{"compound": "La3Co4Ga4", "space_group": "I-43m", "method": "r2SCAN meta-GGA", "shear modulus [GPa]": 42.0, "Young's modulus [GPa]": 107, "Poisson ratio": 0.27, "density [g/cm³]": 7.35, "hydrostatic bulk modulus [GPa]": 78.7, "universal anisotropy index": 0.00}
{"compound": "V6NiGa", "space_group": "Pm-3", "method": "r2SCAN meta-GGA", "reflectance (450 nm) [%]": 59, "reflectance (550 nm) [%]": 66, "reflectance (633 nm) [%]": 68, "reflectance (650 nm) [%]": 69}
{"compound": "BaIn3", "space_group": "#194", "method": "r2SCAN meta-GGA", "wavelength (dip in reflectance) [nm]": 570, "reflectance (dip in reflectance) [%]": 54}
{"compound": "CoMnO4", "space_group": "#2", "method": "r2SCAN+U", "field gradient Vzz (Co) [×10²¹ V/m²]": -11.8, "field gradient's asymmetry (Co)": 0.20, "quadrupole coupling size (Co) [MHz]": 120, "highest NQR line (Co) [MHz]": 25.5, "field gradient Vzz (Mn) [×10²¹ V/m²]": 1.49, "field gradient's asymmetry (Mn)": 0.08}
{"compound": "YPd4Sn", "space_group": "#12", "method": "r2SCAN meta-GGA", "permittivity at 633 nm (ε1)": -3.6, "permittivity at 633 nm (ε2)": 16}
{"compound": "Zr5Zn4Al", "space_group": "#123", "method": "r2SCAN meta-GGA", "interband ε2 (3 eV)": 16, "interband ε2 (5 eV)": 6.7}
{"compound": "HfZrBi", "space_group": "P4/nmm", "method": "r2SCAN meta-GGA", "unscreened plasma energy of free electrons [eV]": 3.96, "least unscreened plasma energy over polarisations [eV]": 2.40, "lowest plasmon [eV]": 17.18, "sunlight absorbed by an opaque piece [%]": 46, "daylight through a 10 nm film [%]": 24, "width of hyperbolic range [eV]": 0.00}
{"compound": "La2B5", "space_group": "#14", "method": "r2SCAN meta-GGA", "magnetic moment [μB/atom]": 0.03}
{"compound": "Y6In2O", "space_group": "#225", "method": "r2SCAN meta-GGA", "permittivity at 633 nm (ε1)": -1.5, "permittivity at 633 nm (ε2)": 17}
{"compound": "BaMg3In9", "space_group": "#12", "method": "r2SCAN meta-GGA", "permittivity at 633 nm (ε1)": -24, "permittivity at 633 nm (ε2)": 26}
{"compound": "Cu6Zn5Ge", "space_group": "#10", "method": "r2SCAN meta-GGA", "shear modulus [GPa]": 31.3, "Young's modulus [GPa]": 86.8, "Poisson ratio": 0.39, "density [g/cm³]": 8.54, "hydrostatic bulk modulus [GPa]": 129, "universal anisotropy index": 8.2}
{"compound": "cotunnite-type manganous fluoride", "method": "r2SCAN+U", "Neel temperature [K]": 16, "mean field temperature [K]": 25, "Curie Weiss temperature [K]": -63, "magnon bandwidth [meV]": 4.3, "fastest magnon speed [km/s]": 0.98, "slowest magnon speed [km/s]": 0.76, "expt.": "MnF2 (P42/mnm): Néel temperature = 67 K (approximate); MnF2 (body-centred tetragonal, P42/mnm): Curie-Weiss temperature = -82 K"}
{"compound": "TaRhIrGa", "space_group": "I-4m2", "method": "r2SCAN meta-GGA", "states at Fermi level with spin-orbit coupling [per eV per atom]": 0.16}
{"compound": "La3ScIn12", "space_group": "#123", "method": "r2SCAN meta-GGA", "field gradient Vzz (Sc) [×10²¹ V/m²]": -1.43, "field gradient's asymmetry (Sc)": 0.00, "quadrupole coupling size (Sc) [MHz]": 7.60, "highest NQR line (Sc) [MHz]": 1.63}
{"compound": "SrNiBi3", "space_group": "#31", "method": "r2SCAN+rVV10", "mean Bader charge (Sr) [e]": 1.38, "mean Bader charge (Ni) [e]": -0.33, "mean Bader charge (Bi) [e]": -0.35}
{"compound": "TlSbH2F8", "space_group": "#12", "method": "r2SCAN+rVV10", "electrons per atom (filled shells, Tl 6s)": 2.0, "band centre from the valence band top (filled shells, Tl 6s) [eV]": -1.03, "electrons per atom (filled shells, Tl 6p)": 0.3, "band centre from the valence band top (filled shells, Tl 6p) [eV]": -3.03, "electrons per atom (filled shells, Sb 5s)": 0.6, "band centre from the valence band top (filled shells, Sb 5s) [eV]": -7.99}
{"compound": "CsAlSnF6", "space_group": "#8", "method": "r2SCAN meta-GGA", "electron effective mass [m_e]": 0.98}
{"compound": "Au3InTiTe4", "space_group": "#215", "method": "HSE06 hybrid DFT", "theoretical least direct gap [eV]": 1.77, "theoretical band gap with spin-orbit coupling [eV]": 1.45, "theoretical least direct gap with spin-orbit coupling [eV]": 1.65}
{"compound": "Na2GaF5", "space_group": "#63", "method": "HSE06 hybrid DFT", "theoretical least direct gap [eV]": 8.08, "theoretical band gap with spin-orbit coupling [eV]": 8.08}
{"compound": "CaPd2Al4", "space_group": "#136", "method": "r2SCAN meta-GGA", "shear modulus [GPa]": 25.3, "Young's modulus [GPa]": 70.1, "Poisson ratio": 0.38, "density [g/cm³]": 4.86, "hydrostatic bulk modulus [GPa]": 98.9, "universal anisotropy index": 1.6}
{"compound": "LiBa4AuO6", "space_group": "#63", "method": "r2SCAN meta-GGA", "theoretical band gap [eV]": 2.36}
{"compound": "ScHf3Pt4", "space_group": "#6", "method": "r2SCAN meta-GGA", "theoretical band gap [eV]": 0.00}
{"compound": "ZrTa6Sn6", "space_group": "#191", "method": "r2SCAN meta-GGA", "electrons per atom (filled shells, Zr 4d)": 3.0, "band centre from the Fermi level (filled shells, Zr 4d) [eV]": -2.06, "electrons per atom (filled shells, Ta 5d)": 4.1, "band centre from the Fermi level (filled shells, Ta 5d) [eV]": -2.58, "electrons per atom (filled shells, Sn 5s)": 1.3, "band centre from the Fermi level (filled shells, Sn 5s) [eV]": -8.27}
{"compound": "Hf3In5", "space_group": "#65", "method": "r2SCAN meta-GGA", "permittivity at 633 nm (ε1)": 3.8, "permittivity at 633 nm (ε2)": 23}
{"compound": "In6GaSn", "space_group": "#2", "system": "119Sn Mössbauer effect", "method": "r2SCAN meta-GGA", "isomer shift against CaSnO3 or SnO2 (Sn) [mm/s]": 2.67, "quadrupole splitting (Sn) [mm/s]": 0.82, "field gradient Vzz (Sn) [×10²¹ V/m²]": -9.75, "field gradient's asymmetry (Sn)": 0.33}
{"compound": "Gd3TaO7", "space_group": "#2", "method": "r2SCAN meta-GGA", "bulk over shear modulus": 1.96, "longitudinal sound speed [km/s]": 5.72, "transverse sound speed [km/s]": 3.15, "mean sound speed [km/s]": 3.51, "Debye temperature [K]": 436, "minimum lattice thermal conductivity [W/(m K)]": 1.2}
{"compound": "YRu2SiC", "space_group": "#63", "method": "r2SCAN meta-GGA", "colour CIELAB (L*)": 75, "colour CIELAB (a*)": -2, "colour CIELAB (b*)": 3, "colour CIELAB (C*)": 4}
{"compound": "Cm2WN4", "space_group": "#70", "method": "r2SCAN meta-GGA", "mean Bader basin volume (Cm) [Å³]": 18.5, "mean Bader basin volume (W) [Å³]": 12.2, "mean Bader basin volume (N) [Å³]": 15.2}
{"compound": "Fe2CoPt5", "space_group": "Pbam", "method": "r2SCAN meta-GGA", "resistivity times mean free path along worst axis [×10⁻¹⁶ Ω m²]": 17.0, "spin polarisation of current [%]": 47}
{"compound": "FeSb3(PO4)4", "space_group": "#6", "method": "r2SCAN+U", "electrons per atom (filled shells, P 3p)": 1.1, "band centre from the valence band top (filled shells, P 3p) [eV]": -6.37, "electrons per atom (filled shells, O 2p)": 5.0, "band centre from the valence band top (filled shells, O 2p) [eV]": -4.26}
{"compound": "Cr2ZrTaO8", "space_group": "Cmmm", "method": "r2SCAN+U", "states at Fermi level with spin-orbit coupling [per eV per atom]": 0.26}
{"compound": "AcScMoO6", "space_group": "#149", "method": "HSE06 hybrid DFT", "theoretical band gap [eV]": 3.87}